DFT results

| Formula | Symmetry | Case | Method | Remark | Result | observed |
|---|---|---|---|---|---|---|
| Ge5Te6 | R-3m | - | r²SCAN+D4 | - | formation energy from the elements 0.0 eV atom⁻¹ | - |
| Zr4Co | I4/mmm | - | r2SCAN | - | total magnetic moment per atom 0.0 μB/atom | - |
| HfTe7S8O32 | P1 | - | HSE06 | - | theoretical Eg 4.2 eV | - |
| Mg2InN | P63/mmc | - | r2SCAN | - | V/N 17 Å³/atom | - |
| ruthenium dinitride (120) | Pnnm | - | r2SCAN | - | E_surf 1.4 J/m^2 | - |
| silver plumbite | C2/c | - | r2SCAN | - | ρ_calc 8.55 g/cm³; E_hull (compound itself excluded from the hull) -11 meV atom⁻¹; cohesive energy 3.48 eV atom⁻¹ | - |
| BaPt2S3 | P41212 | - | a search for surface states (r²SCAN) | may differ on a face or cut of like energy | surface band gap (semilocal DFT) 0.00 eV | - |
| Sr3Al2O6 | I-4 | - | HSE06 | - | formation energy from the elements -3.0 eV atom⁻¹ | Sr3Al2O6 (Pa-3): formation enthalpy = -844.79 kcal/mol, or -3.3303 eV/atom (298 K) |
| Ba2RuO5 | I4mm | - | r2SCAN | - | rigidity modulus 22 GPa; E-modulus 59 GPa | - |
| L10 NiPt | - | - | r²SCAN, for its lowest face | - | surface energy 1.77 J/m^2; WF 4.99 eV | - |
| Ti4C3N | R-3m | (01-18) surface | r2SCAN | on (01−18), N next to Ti, H to C | energy of dissociatively adsorbed NH3 with adjacent fragments, using the r²SCAN functional -0.12 eV | - |
| CoCu | P3m1 | - | r2SCAN | - | theoretical Eg 0.0 eV | - |
| Mn3Al2Si3O12 | Ia-3d | (100) surface | r²SCAN+U | may be polar | E_surf 1.7 J/m^2 | - |
| Ge3O5(O2) | P1 | spin polarisation off | r2SCAN | - | V/N 14 Å³/atom | - |
| CdC6O4N2H2 (10-1) | P21/c | - | r²SCAN+rVV10 | - | IP 6.7 eV | - |
| alpha-Ga4GeO8 | C2/m | start: r²SCAN | G₀W₀@r²SCAN | - | smallest vertical quasi-particle gap at the G₀W₀ level with an r²SCAN reference 5.03 eV; difference between the direct and fundamental band gaps (G0W0 from r2SCAN) 0.03 eV | - |
| NaHf2N3 | P-3m1 | - | r2SCAN | - | total magnetic moment per atom 0.0 μB/atom | - |
| 15R-zinc monosulfide | - | - | the study of doping limits (r²SCAN, against HSE06's band edges) | - | n-type Fermi-level pinning position below the conduction band edge 0.201 eV; p-type dopability limit above the valence band edge -0.37 eV | - |
| Cu9Ag (001) | Pmmm | - | r2SCAN | - | E_surf 1.4 J/m^2 | - |
| Zn3MnS4 | P3m1 | - | r²SCAN+rVV10 | - | V/N 20 Å³/atom | - |
| Ti7Re(CO3)16 | P-1 | - | HSE06 | - | theoretical Eg 1.8 eV | - |
| NiGa2Te4 | P-3m1 | - | r²SCAN+rVV10 | - | theoretical Eg 0.4 eV | - |
| GeSbTe3 | R3m | - | r²SCAN+rVV10 | - | formation energy from the elements -0.1 eV atom⁻¹ | - |
| A15 V3Co (110) | - | spin polarisation off | r2SCAN | - | E_surf 3.4 J/m^2 | - |
| La4Se7S | P1 | - | G₀W₀@r²SCAN | - | quasi-particle gap from single-shot GW 0.79 eV | - |
| GaAlSb2 | R3m | - | TASK | - | theoretical TASK lowest direct band gap minus fundamental band gap 0.00 eV | - |
| LaZn3As3 | Pnma | - | DD-r²SCANH with spin-orbit coupling | - | theoretical Eg 0.5 eV | - |
| Ho2CoC | P63/mmc | - | r2SCAN | 4f moments left out; the magnetic order is undecided | total magnetic moment per atom 0.3 μB/atom | - |
| Sc5Ge2Te2 | Cmce | - | PBEsol | - | incompressibility 79 GPa | - |
| ScRhGe | P-62m | - | r2SCAN | - | total magnetic moment per atom 0.0 μB/atom | - |
| Cd3O2S (33-1) | Cc | - | r2SCAN | - | E_surf 0.7 J/m^2 | - |
| Ni3Si2 | Cmcm | interstitial He | r2SCAN | - | He binding energy (one added atom) -2.44 eV; lattice volume expansion due to a single helium interstitial 4.5 Å3; change in the cell's net magnetic moment due to a single helium interstitial 0.00 μB | - |